silver gold selenide AgAuSe (C2/m, #12), (1 0 -1) face | DFT-r2SCAN | surface energy σ: 0.35 J/m2
CoNiB (P4/mbm), (112) surface | DFT-r2SCAN | surface energy σ: 2.64 J/m2
Ti3C (P-6m2), (0001) surface | DFT-PBEsol | surface energy σ: 2.02 J/m2
zinc tin telluride Zn23SnTe24 (P-4m2, #115), (1 1 3) face | r²SCAN+rVV10 | surface energy σ: 0.38 J/m2
CdHAsTeO6 (P21), (10-1) surface | r²SCAN+rVV10 (remark: perhaps lowered by a distortion) | surface energy σ: 0.53 J/m2
Zr2GeSeS4 (0001) (P3m1, #156) | DFT-r2SCAN | surface energy σ: 0.03 J/m2
Ba4SnO6 (R-3c), (10-11) surface | DFT-r2SCAN | surface energy σ: 0.86 J/m2
BeGaAlSiN4 (I-4), (112) surface | DFT-r2SCAN | surface energy σ: 2.86 J/m2
hafnium cobalt beryllium silicide Hf3Co4Be7Si (Fm-3m, #225), (1 1 0) face | DFT-r2SCAN | surface energy σ: 2.42 J/m2
copper beryllium aluminum oxide CuBe2AlO4 (P-3m1, #164), (10-10) face | DFT-r2SCAN | surface energy σ: 1.38 J/m2
Ti8C2N5 (P41212), (100) surface | DFT-r2SCAN | surface energy σ: 1.77 J/m2
ZrGeSi (0 0 1) (Cmcm, #63) | DFT-r2SCAN | surface energy σ: 1.34 J/m2
Sr2MgCdAs2Te (01-15) (R3m, #160) | r²SCAN+rVV10 | surface energy σ: 0.54 J/m2
KNbTeO6 (1 1 2) (P41, #76) | DFT-r2SCAN (remark: may be polar) | surface energy σ: 1.05 J/m2
calcium palladium boride CaPd2B (P6222, #180), (10-11) face | DFT-r2SCAN | surface energy σ: 1.27 J/m2
Mg4Zn2As2Te3 (10-11) (R-3m, #166) | r²SCAN+rVV10 | surface energy σ: 0.65 J/m2
ordered Ge0.75Si0.25O2 (2 0 -1) (C2/m, #12) | DFT-r2SCAN | surface energy σ: 1.18 J/m2
barium scandium oxide Ba2Sc2O5 (P4/mmm, #123), (1 0 2) face | DFT-PBEsol | surface energy σ: 0.59 J/m2
Al2SiSe (Pna21), (110) surface | DFT-r2SCAN | surface energy σ: 0.65 J/m2
Mg11BeSi12SbAs23 (1 0 0) (P1, #1) | DFT-r2SCAN | surface energy σ: 0.84 J/m2
intermetallic SrCu9Al4 (20-25) (R3c, #161) | DFT-r2SCAN | surface energy σ: 1.47 J/m2
titanium oxide Ti3O (P-31c, #163), (0001) face | r²SCAN+rVV10 | surface energy σ: 2.23 J/m2
Hg10GeTcSe4S8 (1 1 -1) (Pc, #7) | r²SCAN+rVV10 (remark: perhaps lowered by a distortion) | surface energy σ: 0.31 J/m2
Fe6CuAlC (F-43m), (111) surface | DFT-r2SCAN | surface energy σ: 2.13 J/m2
PbMg8Si7F48 (R-3), (01-12) surface | DFT-r2SCAN (remark: may be polar) | surface energy σ: 0.72 J/m2
Sc17Mo3TcO35F (0 0 1) (P1, #1) | DFT-r2SCAN (remark: may be polar) | surface energy σ: 0.87 J/m2
tantalum tungsten silicide Ta3WSi2 (Fmm2, #42), (1 1 1) face | DFT-r2SCAN | surface energy σ: 2.63 J/m2
copper titanium oxide Cu2Ti5O12 (P21/c, #14), (0 1 0) face | r²SCAN+U+rVV10 | surface energy σ: 1.24 J/m2
tungsten nickel rhodium boride W2NiRhB2 (Pmn21, #31), (0 1 0) face, no spin | DFT-r2SCAN | surface energy σ: 3.06 J/m2
thorium beryllium gallium silicide Th5Be4Ga2Si5 (P-3m1, #164), (0001) face | DFT-r2SCAN | surface energy σ: 0.32 J/m2
Sr7Sn23Sb2O32 (2 1 0) (P1, #1) | DFT-r2SCAN | surface energy σ: 0.39 J/m2
intermetallic LaNiGa7 (1 1 0) (Cmcm, #63), no spin | DFT-r2SCAN | surface energy σ: 0.85 J/m2